Crystal & Symmetry & System & Theory & Remark & Result \\
\hline
VTaO$_4$ & I$\bar{4}$m2 & - & DFT (PBE) & doubtful & near-Fermi-level density of states (DOS, window half-width ≈ 0.4 eV) 0.440 states/eV per atom; spin polarization near E$_F$ 91.65 % \\
diamond cubic Si & Fd$\bar{3}$m & (111) face, 9.5 Å film with H-terminated surfaces & TPSS & doubtful: it includes the strain energy of another functional's geometry & surface energy referenced to the bulk and molecular H$_2$ 0.032 J/m^2 \\
ordered Sn$_{0.0625}$Si$_{0.4375}$Ge$_{0.5}$ & I$\bar{4}$m2 & neutral interstitial H, 32-atom supercell & DFT (r2SCAN) & - & largest displacement magnitude among host-lattice atoms 0.505 angstrom \\
CuGaW$_2$O$_8$ & P2 & F at the O position (site 4 of 4), 1 out of 16 & hybrid DFT (HSE06) & doubtful & calculated maximum bandgap in the neighbourhood of the Fermi energy 1.244 eV \\